{"formula": "gas-phase dissociative electron attachment e⁻ + Hf(NMe2)(OH) → Hf(OH) + NMe2⁻", "xc": "r2SCAN-D4//ωB97X-D3(BJ)", "remark": "not checked against measurements", "thermodynamic threshold energy at 0 K [eV]": 3.23}
{"formula": "dissociative electron attachment to gas-phase Sn(OH) giving Sn⁻ + OH", "xc": "B2GP-PLYP-D3(BJ)//ωB97X-D3(BJ)", "remark": "not checked against measurements", "thermodynamic threshold energy at 0 K [eV]": 2.61}
{"formula": "gas-phase dissociative ionization e⁻ + Pt(PMe3) → Pt⁺ + PMe3 + 2 e⁻", "xc": "B2GP-PLYP-D3(BJ)//ωB97X-D3(BJ)", "remark": "not checked against measurements; includes a large, rough spin-orbit shift", "thermodynamic threshold energy at 0 K [eV]": 12.41}
{"formula": "gas-phase dissociative electron attachment e⁻ + Bi(OMe) → Bi + OCH3⁻", "xc": "CCSD(T)//ωB97X-D3(BJ)", "remark": "not checked against measurements", "thermodynamic threshold energy at 0 K [eV]": 0.60}
{"formula": "the gas-phase dissociative electron attachment e⁻ + Hf(NH2)3(NMe2) → Hf(NH2)2(NMe2) + NH2⁻", "xc": "r2SCAN-D4//ωB97X-D3(BJ)", "remark": "not checked against measurements", "thermodynamic threshold energy at 0 K [eV]": 3.81}
{"formula": "gas-phase dissociative electron attachment e⁻ + SiHMe2Cl → SiHMeCl + CH3⁻", "xc": "CCSD(T)//ωB97X-D3(BJ)", "remark": "not checked against measurements", "thermodynamic threshold energy at 0 K [eV]": 3.88}
{"formula": "CFClI⁺ + I + 2e⁻ channel in electron ionization of gaseous CFClI2", "xc": "ωB97M-V//ωB97X-D3(BJ)", "thermodynamic threshold energy at 0 K [eV]": 9.62}
{"formula": "gas-phase dissociative electron attachment e⁻ + Rh(C5Me5) → Rh + C5Me5⁻", "xc": "PBE0-D3(BJ)//ωB97X-D3(BJ)", "remark": "not checked against measurements; a ground state's spin is unsure; an atom's spin-orbit lowering may be too small", "thermodynamic threshold energy at 0 K [eV]": 1.63}